First-principles data

## C<sub>2</sub>HfTa (I4<sub>1</sub>/amd), V<sub>C</sub><sup>0</sup> center
r²SCAN results
vacancy-induced Δμ<sub>tot</sub>: 0.00 μ_B

## CuPS (Pnma), V<sub>Cu</sub><sup>0</sup> center
r²SCAN results
vacancy-induced Δμ<sub>tot</sub>: 0.00 μ_B

## Ho2Tl3 (P4/m), neutral Tl vacancy
r²SCAN results
remark: 4f moments left out
vacancy-induced Δμ<sub>tot</sub>: 0.00 μ_B

## Ag<sub>2</sub>HgS<sub>3</sub>SeSi (Cm), V<sub>Ag</sub><sup>0</sup> center
r²SCAN results
vacancy-induced Δμ<sub>tot</sub>: 0.00 μ_B

## Ho<sub>3</sub>NZn (Pnma), V<sub>N</sub><sup>0</sup> center
r²SCAN results
remark: 4f moments left out
vacancy-induced Δμ<sub>tot</sub>: 0.00 μ_B

## AgTe<sub>2</sub>Y (R-3m), V<sub>Ag</sub><sup>0</sup> center
r2SCAN+rVV10 results
vacancy-induced Δμ<sub>tot</sub>: 0.00 μ_B

## Sr2Ir2O7 (Fd-3m), neutral O vacancy
r²SCAN results
vacancy-induced Δμ<sub>tot</sub>: -2.02 μ_B

## Ag<sub>6</sub>Ba<sub>5</sub> (Cmmm), V<sub>Ba</sub><sup>0</sup> center
r²SCAN results
vacancy-induced Δμ<sub>tot</sub>: 0.00 μ_B

## BiMg<sub>2</sub>O<sub>4</sub> (Fd-3m), V<sub>Bi</sub><sup>0</sup> center
r²SCAN results
vacancy-induced Δμ<sub>tot</sub>: 0.01 μ_B

## MnNa<sub>6</sub>Te<sub>4</sub> (P6<sub>3</sub>mc), V<sub>Te</sub><sup>0</sup> center
r2SCAN+rVV10 results
vacancy-induced Δμ<sub>tot</sub>: 0.00 μ_B

## Ag<sub>2</sub>In<sub>2</sub>STe<sub>3</sub> (C2), V<sub>Ag</sub><sup>0</sup> center
r2SCAN+rVV10 results
vacancy-induced Δμ<sub>tot</sub>: 0.00 μ_B

## TlSe-type thallium indium disulfide, V<sub>In</sub><sup>0</sup> center
r²SCAN results
vacancy-induced Δμ<sub>tot</sub>: 0.00 μ_B

## Cd<sub>2</sub>CuGaTe<sub>4</sub> (Pmn2<sub>1</sub>), V<sub>Cu</sub><sup>0</sup> center
r²SCAN results
vacancy-induced Δμ<sub>tot</sub>: 0.00 μ_B

## MnN<sub>3</sub>Na<sub>3</sub>Sr (R-3), V<sub>N</sub><sup>0</sup> center
r²SCAN results
vacancy-induced Δμ<sub>tot</sub>: 1 μ_B

## Mo<sub>3</sub>Se<sub>4</sub> (R-3), V<sub>Mo</sub><sup>0</sup> center
r2SCAN+rVV10 results
vacancy-induced Δμ<sub>tot</sub>: 0.00 μ_B

## AgCu<sub>4</sub>Nd (F-43m), V<sub>Cu</sub><sup>0</sup> center
r²SCAN results
remark: 4f moments left out
vacancy-induced Δμ<sub>tot</sub>: 0.00 μ_B

## ordered GaSb<sub>0.5</sub>P<sub>0.5</sub> (I-42d), V<sub>Ga</sub><sup>0</sup> center
r²SCAN results
vacancy-induced Δμ<sub>tot</sub>: 0.00 μ_B

## N<sub>6</sub>NbSc<sub>5</sub> (C2/m), V<sub>N</sub><sup>0</sup> center
r²SCAN results
vacancy-induced Δμ<sub>tot</sub>: 0.00 μ_B

## BiGaO<sub>3</sub> (Pcca), V<sub>O</sub><sup>0</sup> center
r²SCAN results
vacancy-induced Δμ<sub>tot</sub>: 0.00 μ_B

## CdMn2O4 (I41/amd), neutral O vacancy
r²SCAN results
vacancy-induced Δμ<sub>tot</sub>: 0.00 μ_B

## InN<sub>2</sub>Zr<sub>3</sub> (P6<sub>3</sub>/mmc), V<sub>In</sub><sup>0</sup> center
r²SCAN results
vacancy-induced Δμ<sub>tot</sub>: 2.94 μ_B

## Li2CdSnS4 (Pmn21), neutral S vacancy
r2SCAN+rVV10 results
vacancy-induced Δμ<sub>tot</sub>: 0.00 μ_B

## AlCuOS (P4/nmm), V<sub>Cu</sub><sup>0</sup> center
r²SCAN results
vacancy-induced Δμ<sub>tot</sub>: 0.00 μ_B

## Ca<sub>3</sub>PtSr (Cmmm), V<sub>Ca</sub><sup>0</sup> center
r²SCAN results
vacancy-induced Δμ<sub>tot</sub>: 0.02 μ_B

## BCAO (R-3), V<sub>O</sub><sup>0</sup> center
r2SCAN+U results
vacancy-induced Δμ<sub>tot</sub>: 0.00 μ_B

## Nb3GeN (Cmcm), neutral N vacancy
r²SCAN results
vacancy-induced Δμ<sub>tot</sub>: 0.00 μ_B

## Mn<sub>3</sub>O<sub>6</sub>W (R-3), V<sub>Mn</sub><sup>0</sup> center
r2SCAN+U results
vacancy-induced Δμ<sub>tot</sub>: -7 μ_B

## Ba<sub>2</sub>IrO<sub>6</sub> (Fm-3m), V<sub>O</sub><sup>0</sup> center
r²SCAN results
vacancy-induced Δμ<sub>tot</sub>: 3.24 μ_B

## chalcopyrite AgGaSe2 (I-42d), neutral Ga vacancy
r2SCAN+rVV10 results
vacancy-induced Δμ<sub>tot</sub>: 0.00 μ_B

## C<sub>3</sub>N<sub>4</sub>Zr<sub>8</sub> (C2/m), V<sub>N</sub><sup>0</sup> center
r²SCAN results
vacancy-induced Δμ<sub>tot</sub>: 0.00 μ_B

## AgGaTe2 (I-42d), neutral Ag vacancy
r2SCAN+rVV10 results
vacancy-induced Δμ<sub>tot</sub>: 0.00 μ_B

## Al<sub>3</sub>N<sub>5</sub>Sr<sub>3</sub> (P-1), V<sub>Al</sub><sup>0</sup> center
r²SCAN results
vacancy-induced Δμ<sub>tot</sub>: 3 μ_B